DFT results

DFT-PBEsol run on In4RhLa2Ge2 [I4/mmm] finished: bulk modulus = 77 GPa
DFT-HSE06 run on Pu4As3P [Pm-3m], biaxial ε∥ = +1%, (001) plane (remark: doubtful: the cells may be in different spin or electronic states, so their differences needn't come from the stated change) finished: magnetic moment = 2.49 μB/atom